Relaxed structures from a DFT study of these cases:
- tetrakis(dimethylamido)hafnium adsorbed on a full inhibitor layer of dichlorodimethylsilane (bound by SiMe2Cl2 + H* → SiC2H6Cl* + HCl; 3.3 per nm²) on amorphous HfO2 with 6.7 OH per nm²
- the reaction Hf(NMe2)4 → HfC8H24N4(H)* (in which the surface's O-H bond parts, with what it took from the surface in brackets; Hf(NMe2)4 = tetrakis(dimethylamido)hafnium) at a full inhibitor layer of dichlorodimethylsilane (bound by SiMe2Cl2 + H* → SiC2H6Cl* + HCl; 3.3 per nm²) on amorphous HfO2 with 6.7 OH per nm²
- the reaction O-[C2H6ClSi]* + Hf(NMe2)4 → O-Hf(NMe2)3* + [C2H6ClSi]NMe2 (Hf(NMe2)4 = tetrakis(dimethylamido)hafnium) at a full inhibitor layer of dichlorodimethylsilane (bound by SiMe2Cl2 + H* → SiC2H6Cl* + HCl; 3.3 per nm²) on amorphous HfO2 with 6.7 OH per nm²
- the reaction O-H* + Hf(NMe2)4 → O-Hf(NMe2)3* + HNMe2 (Hf(NMe2)4 = tetrakis(dimethylamido)hafnium) at a full inhibitor layer of dichlorodimethylsilane (bound by SiMe2Cl2 + H* → SiC2H6Cl* + HCl; 3.3 per nm²) on amorphous HfO2 with 6.7 OH per nm²
- tetrakis(dimethylamido)hafnium adsorbed on a full inhibitor layer of dichlorodimethylsilane (bound by SiMe2Cl2 + H* → SiC2H6Cl* + HCl; 3.3 per nm²), less one molecule per cell, on amorphous HfO2 with 6.7 OH per nm²
- the reaction O-H* + Hf(NMe2)4 → O-Hf(NMe2)3* + HNMe2 (Hf(NMe2)4 = tetrakis(dimethylamido)hafnium) at a full inhibitor layer of dichlorodimethylsilane (bound by SiMe2Cl2 + H* → SiC2H6Cl* + HCl; 3.3 per nm²), less one molecule per cell, on amorphous HfO2 with 6.7 OH per nm²
- the reaction Hf(NMe2)4 → HfC8H24N4(H)* (in which the surface's O-H bond parts, with what it took from the surface in brackets; Hf(NMe2)4 = tetrakis(dimethylamido)hafnium) at a full inhibitor layer of dichlorodimethylsilane (bound by SiMe2Cl2 + H* → SiC2H6Cl* + HCl; 3.3 per nm²), less one molecule per cell, on amorphous HfO2 with 6.7 OH per nm²
- the reaction O-[C2H6ClSi]* + Hf(NMe2)4 → O-Hf(NMe2)3* + [C2H6ClSi]NMe2 (Hf(NMe2)4 = tetrakis(dimethylamido)hafnium) at a full inhibitor layer of dichlorodimethylsilane (bound by SiMe2Cl2 + H* → SiC2H6Cl* + HCl; 3.3 per nm²), less one molecule per cell, on amorphous HfO2 with 6.7 OH per nm²

They can include metastable forms and reference structures, such as a clean host or a free molecule. Learned potentials proposed many of the starting structures, and made any amorphous part.

A slab (C12Cl3H46Hf29N3O63Si3), relaxed in r2SCAN+rVV10 with the first 49 atoms held:
159
Lattice="11.0452 0 0 -0.3012 10.8186 0 0 0 35" pbc="T T F"
H 3.936 6.808 6
O 4.147 7.473 6.655
H 0.503 1.544 7.021
H 2.618 3.776 7.005
O 1.034 0.885 7.479
O 1.971 3.436 7.627
H 6.892 8.544 7.691
O 1.544 9.102 7.869
O 9.528 8.735 8.066
Hf 3.057 7.979 8.209
H 4.377 10.627 8.22
O 2.018 6.307 8.3
O 4.565 9.685 8.311
O 6.901 8.257 8.61
Hf -0.088 9.996 8.559
O 10.165 4.413 8.75
Hf 2.333 1.742 8.914
O 4.261 1.958 8.916
Hf 1.026 4.792 8.981
H 6.879 6.044 8.958
O 9.872 0.572 9.287
O 6.962 5.309 9.578
O 7.571 2.533 9.751
Hf 8.725 8.243 9.782
O 1.72 0.124 9.932
Hf 5.617 9.168 10.042
O 1.548 3.061 10.13
Hf 8.717 4.309 10.109
O 3.958 7.954 10.117
Hf 5.618 2.347 10.356
O 9.403 6.454 10.389
O 10.53 9.066 10.431
O 5.564 0.263 10.567
Hf 8.797 1.012 10.78
O 7.66 9.826 10.836
O 0.983 5.385 10.872
O 5.046 4.194 10.951
O 6.887 7.56 10.973
O 9.74 2.813 11.216
Hf 6.206 5.764 11.69
O 1.466 8.172 11.661
Hf 0.733 10.249 11.7
Hf -0.152 6.857 11.828
Hf 0.517 3.438 11.92
O 7.726 4.499 11.956
O 4.279 2.079 12.061
O 6.846 1.814 12.203
Hf 3.387 7.977 12.179
O 5.192 9.052 12.168
O 9.968 0.192 12.259
O 1.004 1.495 12.358
O 4.175 6.121 12.356
Hf 5.203 0.315 12.64
O 10.269 5.041 12.578
O 2.774 10.183 12.564
Hf 4.037 3.949 12.818
O 9.393 8.113 12.807
Hf 7.369 8.662 12.766
O 2.066 4.032 13.156
O 6.753 6.863 13.486
O 6.745 10.458 13.467
Hf 7.446 3.166 13.593
O 5.781 4.326 13.649
O 0.434 9.908 13.726
O 0.397 6.868 13.898
Hf 10.772 1.071 13.987
O -0.067 3.162 14.186
O 2.995 8.081 14.244
O 8.84 1.769 14.333
O 4.205 10.791 14.522
Hf 10.225 5.152 14.557
Hf 10.141 8.612 14.74
Hf 2.253 10.058 14.736
O 3.813 2.751 14.817
O 6.442 1.842 14.87
O 8.263 4.722 14.863
O 7.869 8.731 14.918
Hf 7.869 0.172 15.147
O 1.518 1.221 15.103
Hf 1.844 3.34 15.112
H 5.622 5.037 15.109
O 3.161 5.155 15.249
Hf 7.468 6.649 15.437
Hf 1.901 6.807 15.384
O 9.582 10.521 15.354
O 9.499 6.832 15.557
O 0.729 5.058 15.808
Hf 4.809 1.427 15.897
O 0.966 8.624 15.856
O 5.753 5.482 16.004
O 3.126 10.731 16.638
O 6.586 0.252 16.823
H 10.452 2.328 16.852
Hf 4.087 4.802 17.061
O 2.391 3.356 17.234
O 2.974 6.676 17.212
H 2.829 0.011 17.384
O 5.076 2.929 17.354
O 7.391 7.203 17.381
H 10.359 3.979 17.48
C 10.621 2.955 17.735
H 1.085 0.374 17.832
H 10.593 6.519 17.829
H 8.602 9.394 17.754
H 9.363 0.278 17.899
H 2.962 7.205 18.013
H 5.74 2.844 18.057
H 10.234 8.218 18.055
H 8.116 4.379 18.192
Si 1.331 2.748 18.352
C 8.476 10.293 18.356
Si 6.7 10.787 18.391
H 9.92 2.602 18.498
C 10.084 7.227 18.483
C 1.431 0.927 18.713
Si 8.281 6.786 18.666
H 1.39 5.501 18.754
H 5.34 8.798 18.752
O 4.243 5.064 19.011
H 4.415 10.301 18.995
H 2.396 0.572 19.073
C 7.968 5.008 19.074
C 5.366 9.799 19.188
H 8.877 10.102 19.35
Cl 7.1 1.812 19.389
H 6.931 4.892 19.403
H 0.71 0.705 19.505
H 10.906 4.941 19.455
H 10.567 7.221 19.462
C 0.936 5.026 19.624
N 1.531 3.691 19.859
H 8.605 4.628 19.877
H 5.499 9.715 20.266
Cl 7.694 7.846 20.373
H 1.099 5.652 20.499
H 3.015 7.21 20.638
Hf 3.881 4.18 20.711
H 10.769 2.974 20.762
Cl 3.801 1.746 20.945
C 0.79 3.091 20.996
H 1.215 2.128 21.263
H 5.617 6.26 21.653
C 2.835 6.971 21.69
N 5.645 4.144 21.757
H 0.87 3.761 21.855
N 3.006 5.557 21.926
H 7.201 5.561 21.942
H 1.82 7.317 21.945
H 6.093 2.126 22.131
H 7.505 3.199 22.081
C 6.134 5.448 22.17
H 3.537 7.571 22.289
C 6.449 3.121 22.386
C 2.824 5.208 23.32
H 6.012 5.602 23.254
H 6.431 3.226 23.483
H 3.05 4.149 23.489
H 1.789 5.381 23.655
H 3.484 5.793 23.976

A slab (C14Cl3H53Hf29N4O63Si3), relaxed in r2SCAN+rVV10 with the first 49 atoms held:
169
Lattice="11.0452 0 0 -0.3012 10.8186 0 0 0 32.5" pbc="T T F"
H 3.936 6.808 6
O 4.147 7.473 6.655
H 0.503 1.544 7.021
H 2.618 3.776 7.005
O 1.034 0.885 7.479
O 1.971 3.436 7.627
H 6.892 8.544 7.691
O 1.544 9.102 7.869
O 9.528 8.735 8.066
Hf 3.057 7.979 8.209
H 4.377 10.627 8.22
O 2.018 6.307 8.3
O 4.565 9.685 8.312
O 6.901 8.257 8.61
Hf -0.088 9.996 8.559
O 10.165 4.413 8.75
Hf 2.333 1.742 8.914
O 4.261 1.958 8.916
Hf 1.026 4.792 8.981
H 6.879 6.044 8.958
O 9.872 0.572 9.287
O 6.962 5.309 9.578
O 7.571 2.533 9.751
Hf 8.725 8.243 9.782
O 1.72 0.124 9.932
Hf 5.617 9.168 10.042
O 1.548 3.061 10.13
Hf 8.717 4.309 10.109
O 3.958 7.954 10.117
Hf 5.618 2.347 10.356
O 9.403 6.454 10.389
O 10.53 9.066 10.431
O 5.564 0.263 10.567
Hf 8.797 1.012 10.78
O 7.66 9.826 10.836
O 0.983 5.385 10.872
O 5.046 4.194 10.951
O 6.887 7.56 10.973
O 9.74 2.813 11.216
Hf 6.206 5.764 11.69
O 1.466 8.172 11.661
Hf 0.733 10.249 11.7
Hf -0.152 6.857 11.828
Hf 0.517 3.438 11.92
O 7.726 4.499 11.956
O 4.279 2.079 12.061
O 6.846 1.814 12.203
Hf 3.387 7.977 12.179
O 5.192 9.052 12.168
O 9.967 0.189 12.26
O 4.174 6.124 12.348
O 1 1.495 12.352
Hf 5.186 0.306 12.643
O 10.272 5.042 12.578
O 2.781 10.193 12.565
Hf 4.035 3.954 12.809
O 9.398 8.118 12.825
Hf 7.373 8.656 12.768
O 2.065 4.02 13.148
O 6.776 6.854 13.471
O 6.739 10.448 13.481
Hf 7.46 3.161 13.583
O 5.792 4.325 13.613
O 0.437 9.918 13.731
O 0.408 6.861 13.893
Hf 10.773 1.074 13.986
O -0.064 3.164 14.188
O 2.997 8.105 14.247
O 8.847 1.769 14.319
O 4.203 10.814 14.542
Hf 10.245 5.154 14.559
O 3.841 2.78 14.82
Hf 10.153 8.62 14.761
Hf 2.251 10.081 14.751
O 6.472 1.856 14.905
O 8.283 4.726 14.853
H 5.624 5.101 14.936
O 7.864 8.714 14.956
O 1.531 1.24 15.082
Hf 1.859 3.348 15.101
Hf 7.87 0.177 15.15
O 3.182 5.206 15.162
Hf 7.508 6.638 15.432
Hf 1.9 6.812 15.369
O 9.579 10.526 15.37
O 9.544 6.837 15.586
O 0.738 5.034 15.819
O 5.748 5.534 15.846
Hf 4.821 1.457 15.914
O 0.968 8.637 15.854
O 3.38 0.002 16.66
O 6.58 0.181 16.812
Hf 4.159 4.879 16.963
O 2.493 3.464 17.182
O 2.9 6.634 17.211
H 0.086 1.478 17.262
O 5.11 2.983 17.332
H 10.447 3.122 17.325
H 2.794 0.184 17.406
O 7.413 6.884 17.434
H 7.927 3.9 17.765
C -0.049 2.363 17.892
H 8.53 9.138 17.87
H 2.884 7.165 18.012
H 5.628 2.887 18.141
H 10.435 6.333 18.069
H 5.465 8.185 18.072
H 9.207 0.007 18.272
Si 6.488 10.388 18.326
H 4.258 9.463 18.375
Si 1.584 3.023 18.472
C 8.276 9.971 18.532
H 0.982 8.091 18.624
H 10.381 2.081 18.748
O 4.75 5.372 18.748
Si 8.077 6.182 18.724
C 5.24 9.08 18.657
H 2.167 9.395 18.709
C 7.858 4.337 18.766
C 9.85 6.655 18.936
H 0.442 9.749 18.878
H 9.956 7.734 19.037
C 1.223 9.03 19.141
H 6.878 4.105 19.182
H 1.137 5.292 19.239
Cl 2.55 1.448 19.448
H 8.612 3.87 19.404
H 4.97 6.06 19.377
H 8.519 9.678 19.556
Cl 6.36 1.126 19.662
C 1.503 4.38 19.711
H 5.24 8.813 19.713
H 10.265 6.196 19.835
H 2.503 4.572 20.107
H 2.13 6.897 20.444
H 9.28 1.245 20.519
H 0.842 4.127 20.543
Cl 7.154 6.894 20.482
H 3.341 8.191 20.545
N 1.326 8.857 20.566
C 2.346 7.877 20.894
H 10.962 1.433 21.062
C 9.957 1.13 21.378
H 7.598 10.224 21.578
N 9.667 10.588 21.876
H 10.006 7.302 21.991
H 2.416 7.723 21.977
H 3.471 10.421 22.017
H 9.619 1.846 22.145
Hf 0.415 9.664 22.209
H 3.646 1.335 22.334
C 8.364 10.187 22.366
C 3.43 0.339 22.748
H 8.395 9.166 22.752
H -0.089 6.134 22.925
N 2.019 0.169 23.022
C 10.372 7.067 22.999
H 8.317 0.027 23.177
N 0.112 8.161 23.536
H 1.674 2.188 23.575
H 9.485 6.853 23.614
H 4.036 0.224 23.658
C 1.529 1.164 23.956
H 0.458 1.029 24.142
H 2.044 1.101 24.926
H 1.261 6.98 24.863
C 0.622 7.878 24.856
H 1.216 8.718 25.219
H -0.191 7.699 25.575

A slab (C14Cl3H53Hf29N4O63Si3), relaxed in r2SCAN+rVV10 with the first 49 atoms held:
169
Lattice="11.0452 0 0 -0.3012 10.8186 0 0 0 32.5" pbc="T T F"
H 3.936 6.808 6
O 4.147 7.473 6.655
H 0.503 1.544 7.021
H 2.618 3.776 7.005
O 1.034 0.885 7.479
O 1.971 3.436 7.627
H 6.892 8.544 7.691
O 1.544 9.102 7.87
O 9.528 8.735 8.066
Hf 3.057 7.979 8.209
H 4.377 10.627 8.22
O 2.018 6.307 8.3
O 4.565 9.685 8.312
O 6.901 8.257 8.61
Hf -0.088 9.996 8.559
O 10.165 4.413 8.75
Hf 2.333 1.742 8.914
O 4.261 1.958 8.916
Hf 1.026 4.792 8.981
H 6.879 6.044 8.958
O 9.872 0.572 9.287
O 6.962 5.309 9.578
O 7.571 2.533 9.751
Hf 8.725 8.243 9.782
O 1.72 0.124 9.932
Hf 5.617 9.168 10.042
O 1.548 3.061 10.13
Hf 8.717 4.309 10.109
O 3.958 7.954 10.117
Hf 5.618 2.347 10.356
O 9.403 6.454 10.389
O 10.53 9.066 10.431
O 5.564 0.263 10.567
Hf 8.797 1.012 10.78
O 7.66 9.826 10.836
O 0.983 5.385 10.872
O 5.046 4.194 10.951
O 6.887 7.56 10.973
O 9.74 2.813 11.216
Hf 6.206 5.764 11.69
O 1.466 8.172 11.661
Hf 0.733 10.249 11.7
Hf -0.152 6.857 11.828
Hf 0.517 3.438 11.92
O 7.726 4.499 11.956
O 4.279 2.079 12.061
O 6.846 1.814 12.203
Hf 3.387 7.977 12.179
O 5.192 9.052 12.168
O 9.969 0.188 12.259
O 1.002 1.494 12.353
O 4.175 6.124 12.351
Hf 5.186 0.307 12.642
O 10.271 5.041 12.576
O 2.782 10.19 12.567
Hf 4.035 3.953 12.811
O 9.4 8.115 12.819
Hf 7.375 8.664 12.763
O 2.065 4.024 13.153
O 6.768 6.862 13.468
O 6.736 10.453 13.478
Hf 7.457 3.16 13.585
O 5.79 4.325 13.619
O 0.439 9.916 13.732
O 0.407 6.858 13.894
Hf 10.774 1.074 13.987
O -0.064 3.162 14.185
O 2.995 8.1 14.25
O 8.845 1.767 14.32
O 4.205 10.813 14.541
Hf 10.241 5.151 14.557
O 3.836 2.772 14.814
Hf 10.152 8.621 14.756
Hf 2.254 10.072 14.752
O 6.468 1.855 14.909
O 8.28 4.724 14.851
O 7.871 8.723 14.936
H 5.633 5.085 14.958
O 1.528 1.24 15.091
Hf 1.859 3.344 15.104
Hf 7.871 0.175 15.15
O 3.187 5.205 15.18
Hf 7.501 6.647 15.417
Hf 1.894 6.808 15.375
O 9.581 10.528 15.37
O 9.535 6.836 15.575
O 0.733 5.029 15.82
Hf 4.816 1.454 15.915
O 5.758 5.525 15.865
O 0.964 8.631 15.859
O 3.086 10.789 16.656
O 6.598 0.192 16.826
Hf 4.159 4.886 16.98
O 2.492 3.45 17.188
O 2.871 6.622 17.23
H 0.058 1.469 17.281
O 5.099 2.982 17.341
H 2.806 0.131 17.41
H 10.429 3.114 17.391
O 7.407 7.012 17.401
H 8.081 4.056 17.736
H 8.512 9.121 17.825
C -0.056 2.343 17.929
H 10.528 6.241 17.982
H 2.842 7.147 18.033
H 5.708 2.91 18.087
H 9.04 10.77 18.222
H 5.329 8.449 18.431
Si 6.596 10.527 18.371
Si 1.595 2.984 18.478
C 8.35 9.968 18.494
H 10.19 7.848 18.63
C 7.962 4.512 18.725
O 4.782 5.414 18.743
Si 8.177 6.351 18.654
H 4.298 9.865 18.743
H 10.396 2.049 18.798
C 9.98 6.786 18.757
C 5.263 9.405 18.959
H 6.957 4.293 19.084
H 1.933 9.149 19.221
H 1.179 5.244 19.302
Cl 2.558 1.372 19.409
H 8.675 4.049 19.409
H 5.068 6.085 19.366
H 8.581 9.646 19.511
Cl 6.805 1.431 19.566
C 1.547 4.318 19.745
H 10.361 6.478 19.733
H 1.461 7.535 19.783
H 3.122 8.113 20.028
C 2.067 8.418 20.038
H 5.341 9.229 20.034
H 2.557 4.492 20.118
Cl 7.304 7.068 20.434
H 0.908 4.052 20.589
H 0.166 10.203 20.579
H 3.371 6.115 21.209
H 10.664 8.624 21.167
N 1.707 8.964 21.327
C 0.34 9.435 21.35
H 4.833 1.355 21.613
H 4.962 5.581 21.777
H 6.511 10.614 21.949
C 3.965 5.913 22.103
H 0.109 9.877 22.321
H 3.326 0.954 22.44
C 4.418 0.895 22.519
H 3.496 5.064 22.625
N 4.544 10.337 22.684
Hf 3.116 8.9 22.815
C 5.979 10.218 22.826
N 4.036 7.088 22.935
H 6.267 9.171 22.945
H 4.721 1.514 23.377
H 6.345 10.775 23.702
H 5.883 6.614 23.855
C 4.845 6.864 24.119
H 1.021 7.564 24.136
N 2.13 9.309 24.54
H 4.452 6.044 24.737
H 4.875 7.762 24.747
C 1.121 8.335 24.91
H 0.132 8.8 25.033
H 3.36 0.23 25.233
C 2.291 10.337 25.54
H 1.657 0.074 25.704
H 1.366 7.822 25.853
H 2.589 9.916 26.513

A slab (C14Cl3H53Hf29N4O63Si3), relaxed in r2SCAN+rVV10 with the first 49 atoms held:
169
Lattice="11.0452 0 0 -0.3012 10.8186 0 0 0 32.5" pbc="T T F"
H 3.936 6.808 6
O 4.147 7.473 6.655
H 0.503 1.544 7.021
H 2.618 3.776 7.005
O 1.034 0.885 7.479
O 1.971 3.436 7.627
H 6.892 8.544 7.691
O 1.544 9.102 7.869
O 9.528 8.735 8.066
Hf 3.057 7.979 8.209
H 4.377 10.627 8.22
O 2.018 6.307 8.3
O 4.565 9.685 8.312
O 6.901 8.257 8.61
Hf -0.088 9.996 8.559
O 10.165 4.413 8.75
Hf 2.333 1.742 8.914
O 4.261 1.958 8.916
Hf 1.026 4.792 8.981
H 6.879 6.044 8.958
O 9.872 0.572 9.287
O 6.962 5.309 9.578
O 7.571 2.533 9.751
Hf 8.725 8.243 9.782
O 1.72 0.124 9.932
Hf 5.617 9.168 10.042
O 1.548 3.061 10.13
Hf 8.717 4.309 10.109
O 3.958 7.954 10.117
Hf 5.618 2.347 10.356
O 9.403 6.454 10.389
O 10.53 9.066 10.431
O 5.564 0.263 10.567
Hf 8.797 1.012 10.78
O 7.66 9.826 10.836
O 0.983 5.385 10.872
O 5.046 4.194 10.951
O 6.887 7.56 10.973
O 9.74 2.813 11.216
Hf 6.206 5.764 11.69
O 1.466 8.172 11.661
Hf 0.733 10.249 11.7
Hf -0.152 6.857 11.828
Hf 0.517 3.438 11.92
O 7.726 4.499 11.956
O 4.279 2.079 12.061
O 6.846 1.814 12.203
Hf 3.387 7.977 12.179
O 5.192 9.052 12.168
O 9.968 0.19 12.26
O 1 1.495 12.352
O 4.176 6.126 12.354
Hf 5.184 0.305 12.644
O 10.272 5.042 12.576
O 2.782 10.194 12.564
Hf 4.034 3.954 12.809
O 9.398 8.117 12.826
Hf 7.373 8.655 12.769
O 2.065 4.02 13.148
O 6.778 6.852 13.469
O 6.738 10.447 13.48
Hf 7.461 3.159 13.582
O 5.791 4.323 13.614
O 0.439 9.918 13.731
O 0.411 6.861 13.89
Hf 10.774 1.075 13.986
O -0.063 3.164 14.188
O 2.998 8.107 14.248
O 8.848 1.769 14.32
O 4.2 10.817 14.543
Hf 10.247 5.154 14.557
O 3.841 2.781 14.823
O 8.287 4.724 14.849
Hf 10.154 8.621 14.761
Hf 2.249 10.082 14.754
O 6.472 1.857 14.907
H 5.627 5.098 14.921
O 7.863 8.711 14.958
Hf 7.87 0.176 15.149
O 1.528 1.241 15.087
Hf 1.859 3.35 15.103
O 3.184 5.208 15.156
Hf 7.512 6.63 15.43
Hf 1.902 6.813 15.368
O 9.579 10.525 15.37
O 9.547 6.836 15.581
O 0.74 5.037 15.817
O 5.748 5.533 15.834
Hf 4.822 1.456 15.917
O 0.969 8.638 15.856
O 3.376 0.002 16.665
O 6.574 0.174 16.803
Hf 4.165 4.88 16.955
O 2.491 3.477 17.184
O 2.907 6.634 17.207
H 0.03 1.602 17.25
O 5.109 2.981 17.339
H 2.789 0.187 17.409
H 10.426 3.257 17.372
O 7.428 6.84 17.432
H 7.933 3.853 17.843
H 8.517 9.139 17.831
C 10.964 2.469 17.908
H 2.891 7.171 18.003
H 5.533 8.11 17.971
H 5.637 2.889 18.141
H 10.461 6.164 18.051
H 4.261 9.343 18.184
Si 6.457 10.337 18.303
H 8.869 10.814 18.302
Si 1.578 3.069 18.481
C 5.229 8.99 18.542
C 8.248 9.942 18.523
O 4.767 5.381 18.736
Si 8.103 6.159 18.728
H 10.352 2.168 18.76
C 7.852 4.321 18.83
H 10.012 7.692 18.808
H 1.108 8.012 18.768
H 2.217 9.388 18.847
C 9.889 6.612 18.869
H 0.471 9.644 18.947
H 6.861 4.117 19.236
H 1.235 5.352 19.288
H 4.953 6.113 19.328
C 1.281 8.981 19.258
Cl 2.49 1.451 19.435
H 8.59 3.863 19.493
H 8.487 9.607 19.535
H 5.156 8.71 19.593
Cl 6.265 1.031 19.663
C 1.566 4.416 19.737
H 10.307 6.281 19.821
H 2.576 4.558 20.126
H 9.236 1.212 20.478
Cl 7.218 6.938 20.472
H 0.903 4.176 20.572
H 2.313 6.969 20.651
N 1.341 8.857 20.691
H 3.404 8.361 20.81
H 10.904 1.44 21.047
C 2.416 7.97 21.098
C 9.899 1.124 21.351
H 7.569 10.18 21.537
N 9.624 10.591 21.872
H 9.533 1.846 22.099
H 10.138 7.18 22.1
H 3.397 10.624 22.089
H 2.428 7.833 22.186
Hf 0.37 9.695 22.282
C 8.318 10.172 22.342
H 3.476 1.523 22.435
H 8.36 9.16 22.747
C 3.312 0.51 22.829
H 8.24 0.02 23.132
N 1.911 0.261 23.09
C 10.393 7.065 23.162
H -0.029 6.161 23.253
H 3.918 0.412 23.742
H 1.435 2.247 23.657
H 9.451 6.872 23.696
N 0.024 8.245 23.662
C 1.353 1.214 24.028
H 0.291 1.012 24.204
H 1.863 1.176 25.002
C 0.388 8.126 25.053
H 1.062 7.273 25.23
H 0.9 9.03 25.391
H 10.551 7.976 25.692

A slab (C6Cl3H29Hf28O63Si3), relaxed in r2SCAN+rVV10 with the first 49 atoms held:
132
Lattice="11.0452 0 0 -0.3012 10.8186 0 0 0 27.5" pbc="T T F"
H 3.936 6.808 6
O 4.147 7.473 6.655
H 0.503 1.544 7.021
H 2.618 3.776 7.005
O 1.034 0.885 7.479
O 1.971 3.436 7.627
H 6.892 8.544 7.691
O 1.544 9.102 7.869
O 9.528 8.735 8.066
Hf 3.057 7.979 8.209
H 4.377 10.627 8.22
O 2.018 6.307 8.3
O 4.565 9.685 8.312
O 6.901 8.257 8.61
Hf -0.088 9.996 8.559
O 10.165 4.413 8.75
Hf 2.333 1.742 8.914
O 4.261 1.958 8.916
Hf 1.026 4.792 8.981
H 6.879 6.044 8.958
O 9.872 0.572 9.287
O 6.962 5.309 9.578
O 7.571 2.533 9.751
Hf 8.725 8.243 9.782
O 1.72 0.124 9.932
Hf 5.617 9.168 10.042
O 1.548 3.061 10.13
Hf 8.717 4.309 10.109
O 3.958 7.954 10.117
Hf 5.618 2.347 10.356
O 9.403 6.454 10.389
O 10.53 9.066 10.431
O 5.564 0.263 10.567
Hf 8.797 1.012 10.78
O 7.66 9.826 10.836
O 0.983 5.385 10.872
O 5.046 4.194 10.951
O 6.887 7.56 10.973
O 9.74 2.813 11.215
Hf 6.206 5.764 11.69
O 1.466 8.172 11.661
Hf 0.733 10.249 11.7
Hf -0.152 6.857 11.828
Hf 0.517 3.438 11.92
O 7.726 4.499 11.956
O 4.279 2.079 12.061
O 6.846 1.814 12.203
Hf 3.387 7.977 12.179
O 5.192 9.052 12.168
O 9.967 0.189 12.26
O 1 1.494 12.354
O 4.175 6.124 12.351
Hf 5.183 0.306 12.642
O 10.271 5.041 12.575
O 2.781 10.192 12.563
Hf 4.034 3.954 12.811
O 9.4 8.116 12.822
Hf 7.374 8.662 12.765
O 2.064 4.021 13.152
O 6.773 6.859 13.466
O 6.735 10.451 13.484
Hf 7.459 3.158 13.584
O 5.791 4.325 13.616
O 0.438 9.919 13.732
O 0.412 6.858 13.891
Hf 10.772 1.074 13.989
O -0.064 3.162 14.188
O 2.997 8.105 14.249
O 8.844 1.765 14.322
O 4.199 10.816 14.54
Hf 10.247 5.151 14.556
O 3.838 2.776 14.817
O 8.286 4.724 14.848
Hf 10.153 8.622 14.758
Hf 2.25 10.078 14.753
O 6.471 1.855 14.912
H 5.632 5.099 14.935
O 7.868 8.717 14.945
O 1.527 1.241 15.091
Hf 1.861 3.347 15.108
Hf 7.865 0.174 15.157
O 3.188 5.207 15.169
Hf 7.511 6.64 15.418
Hf 1.9 6.81 15.372
O 9.576 10.526 15.374
O 9.545 6.835 15.574
O 0.739 5.033 15.819
O 5.757 5.535 15.844
Hf 4.816 1.454 15.916
O 0.967 8.634 15.856
O 3.076 10.806 16.658
O 6.558 0.17 16.816
Hf 4.171 4.886 16.967
O 2.499 3.469 17.19
O 2.889 6.627 17.22
H 0.048 1.556 17.314
O 5.109 2.984 17.334
H 2.793 0.167 17.406
H 10.441 3.209 17.43
O 7.436 6.939 17.41
H 8.103 3.974 17.742
H 8.493 9.168 17.853
C -0.054 2.43 17.964
H 10.553 6.223 18.011
H 2.912 7.169 18.012
H 5.645 2.885 18.132
H 5.387 8.22 18.115
Si 6.446 10.399 18.344
H 9.163 0.009 18.37
H 4.19 9.506 18.416
Si 1.614 3.038 18.501
H 10.15 7.822 18.637
C 8.226 9.959 18.557
C 7.988 4.428 18.732
O 4.805 5.413 18.723
Si 8.195 6.273 18.667
C 5.17 9.117 18.701
H 10.398 2.137 18.833
C 9.986 6.754 18.782
H 6.988 4.202 19.1
H 1.239 5.307 19.323
H 5.129 6.075 19.337
Cl 2.54 1.397 19.412
H 8.709 3.971 19.412
H 8.429 9.595 19.565
Cl 6.39 1.17 19.661
C 1.618 4.383 19.762
H 10.381 6.478 19.762
H 5.167 8.852 19.758
H 2.636 4.562 20.114
Cl 7.293 6.969 20.438
H 0.995 4.123 20.62
